* CaPb2RuO6 [R-3, No. 148], (11-20) slab: r²SCAN (remark: perhaps lowered by a distortion) surface energy 0.68 J/m2
* Ir2ZrSi [Cmcm, No. 63], (111) slab: r²SCAN surface energy 2.24 J/m2
* Ti3Co4Zn [R-3m], (01-15) surface: r²SCAN surface energy 2.59 J/m2
* Sr4Ga3Ge [Amm2, No. 38], (001) slab: r²SCAN surface energy 0.39 J/m2
* HfTa2 [P6_3/mmc, No. 194], (10-10) slab: r²SCAN surface energy 2.13 J/m2
* barium tetragermanate-type BaSi4O9 [P321, No. 150], (02-21) slab: r²SCAN (remark: perhaps lowered by a distortion) surface energy 1.38 J/m2
* Li10BaMg2 [Fmmm, No. 69], (001) slab: r²SCAN surface energy 0.44 J/m2
* Sr2CuFeO3S [P4/nmm, No. 129], (102) slab: r²SCAN surface energy 0.83 J/m2
* CaAg10Al2 [Immm], (101) surface: r²SCAN surface energy 0.98 J/m2
* ZnMo2O7 [P2_1, No. 4], (010) slab: r²SCAN surface energy 0.19 J/m2
* MnGeO4 [I41md], (310) surface: r2SCAN+U (remark: may be polar) surface energy 1.38 J/m2
* BaGa2O4 [P2_1/m, No. 11], (001) slab: r²SCAN surface energy 0.68 J/m2
* Ga(IO3)3 [P63], (10-10) surface: r²SCAN surface energy 0.45 J/m2
* BiInS2 [R-3m, No. 166], (10-14) slab: r2SCAN+rVV10 (remark: perhaps lowered by a distortion) surface energy 0.35 J/m2
* 10H-SiC [P3m1, No. 156], (11-20) slab: r²SCAN surface energy 3.07 J/m2; vs expt.: SiC (phase not stated): mean surface energy 2.8 J/m² (ceramic)
* Han purple (BaCuSi2O6) [I4/mmm, No. 139], (001) slab: r²SCAN (remark: may be polar) surface energy 1.38 J/m2